When brittle cleavage along a (100) sheet of Te solutes occupying Cu lattice sites in Cu in Fm-3m (Te areal density 3.92 nm⁻², i.e. 1 per 4 in-plane primitive cells, uncharged cell, interlayer spacing 1.79 Å at the cut) is calculated with r2SCAN (remark: not checked against measurements), the change in the rigid work of separation per Te atom (from the pure crystal's) is -1.82 eV, the peak traction (in rigid separation) is 15.8 GPa and the relative change in the peak traction (from the pure crystal's) is -33.0 %.